MnPb2 (space group I4/mcm), +3% shear strain between [110] and [001] | r2SCAN | lowest Γ-point phonon frequency excluding acoustic modes (imaginary reported as negative): 46.23 cm-1
NiZn2Al6 (space group P-62m) | OFR2 | average volume per atom: 14.8 Å^3/atom
CuMgZn$_{2}$ (space group No. 194) | PBEsol | average volume per atom: 15.2 Å^3/atom
BaMn2PAs (space group I4mm) | HSE06 (remark: doubtful: it relaxed to a cell whose proportions differ from the given one's by over 8%) | E$_{form}$: -0.86 eV atom⁻¹
ordered Mg$_{0.5}$Cd$_{0.5}$O (space group No. 59) | PET-MAD-S 1.6 (machine-learned potential) | lowest Γ-point phonon frequency excluding acoustic modes (imaginary reported as negative): 97.10 cm-1 | κ$_{l}$,avg (300 K): 6.416 W/(m·K) | isotopically pure lattice thermal conductivity κ$_{pure}$ at room temperature, averaged over x, y and z: 6.473 W/(m·K)
ordered ZrS$_{0.5}$SeTe$_{0.5}$ (space group No. 6), +1.6% axial strain in the [001] direction | r2SCAN+D3(BJ) | d$_{max}$ from Se to its first coordination shell: 2.711 Å | mean transverse strain ε$_{trans}$: -0.313 %
ordered VCoSi$_{0.25}$Ge$_{0.75}$ (space group No. 215) | HSE06 | average volume per atom: 13.2 Å^3/atom
ordered Ge$_{0.25}$Si$_{0.75}$ (space group No. 115), -0.75% (001) biaxial strain | HSE06 | calculated minimum direct band gap: 1.274 eV
AsTaO4 (space group I41/a) | HSE06 | E$_{form}$: -1.84 eV atom⁻¹
K4Au4Se2TeS (space group Imm2) | PBEsol | effective mass of electrons: 0.41 m_0
HfPtSe$_{6}$Zr (space group No. 156), +1% biaxial strain parallel to (0001), zero out-of-plane strain | rVV10 (remark: doubtful: the gap is so narrow that the bands may be crossed or inverted) | calculated minimum direct band gap: 0.653 eV
Zn2PBr (space group I-42d), -1% uniaxial strain along [001] | PBEsol | average volume per atom: 22.8 Å^3/atom
C$_{5}$Nb$_{2}$Si$_{2}$Ti (space group No. 156) | r2SCAN-L | average volume per atom: 12.4 Å^3/atom
In$_{2}$Pt$_{3}$Te$_{2}$ (space group No. 166) | HSE06 | calculated band gap: 0.00 eV
CuMgP (space group No. 189) | TM (remark: doubtful: it includes the strain energy of another functional's geometry) | E$_{form}$: -0.44 eV atom⁻¹
BGa$_{2}$P$_{3}$ (space group No. 156), -1.2% axial strain in the [0001] direction | B3LYP | calculated band gap: 2.10 eV